* amorphous In-Ga-Zn-O (In:Ga:Zn = 2:3:1), H atom (neighbours Ga at 1.70 Å (which has 4 O), In at 2.16 Å (5 O); nearest O at 2.48 and 2.48 Å) at interstitial H (charge -1; as H on metal; nearest metals Ga at 1.7 Å, In at 2.2 Å, Ga at 2.8 Å, Zn at 2.9 Å and In at 3.0 Å): HSE06 on r2SCAN geometries (remark: such values missed their lab check, which had only other elements; a learned potential made the glass; usually not the lowest form at this charge; includes a lasting rearrangement of the glass) C_Q(²H) 0.065 MHz, quadrupole asymmetry parameter η 0.07
* bare Mo(110) surface, ordered monolayer of the phosphonic acid C6H2F5O3P (R-PO(OH)2 → RPO3H* + ½ H2, R = pentafluorophenyl), coverage 2.86 molecules nm⁻², 1 per surface cell: r2SCAN+rVV10 on rev-vdW-DF2 geometries (remark: this kind of calculation missed its lab check; such changes were mostly too negative) overlayer-induced change in work function ΔW -0.87 eV